Calculated properties

Crystal; Space group; System; Functional; Remark; Result
Ga4PAsSb2; Cm, No. 8; -; PBE; -; min. optical phonon freq. at Γ (imag. as negative) 46.18 1/cm
SnSSe; P-3m1; -; r2SCAN+rVV10; -; min. optical phonon freq. at Γ (imag. as negative) 24.82 1/cm
MoSSe; P-6m2, No. 187; (0001) plane strained biaxially by -0.75%; SevenNet-0+D3(BJ) (machine-learned potential); -; min. optical phonon freq. at Γ (imag. as negative) 19.85 1/cm
Al3InSb2As2; Pmm2, No. 25; -; SevenNet-l3i5 (machine-learned potential); -; min. optical phonon freq. at Γ (imag. as negative) 44.46 1/cm
ordered W0.5Mo0.5O3; Amm2, No. 38; (001) plane strained biaxially by +2%; CHGNet 0.3.0 (machine-learned potential); -; min. optical phonon freq. at Γ (imag. as negative) -164.4 1/cm
HfZrO4; P-4m2; -; PBE; -; "min. optical phonon freq. at Γ (imag. as negative) 54.30 1/cm; relative permittivity εr (electronic contribution, averaged over directions) 5.256"
HgZnSSe; P4/mmm, No. 123; -; PET-OMat-S (machine-learned potential); -; min. optical phonon freq. at Γ (imag. as negative) -128.9 1/cm
SiZrO4; I-4m2, No. 119; -; SevenNet-l3i5 (machine-learned potential); -; min. optical phonon freq. at Γ (imag. as negative) -116.0 1/cm
rutile TiO2; P42/mnm, No. 136; (001) plane strained biaxially by -3%; PBEsol; -; min. optical phonon freq. at Γ (imag. as negative) 86.31 1/cm
LaN; P63mc, No. 186; at the lattice parameters of AcN; r2SCAN; -; min. optical phonon freq. at Γ (imag. as negative) 92.77 1/cm
AlBN2; P-6m2, No. 187; -; PBE+D3(BJ); doubtful; min. optical phonon freq. at Γ (imag. as negative) -54.15 1/cm
KNbO3; Pm-3m, No. 221; (110) plane strained biaxially by -1.5%; PBE; -; min. optical phonon freq. at Γ (imag. as negative) -225.1 1/cm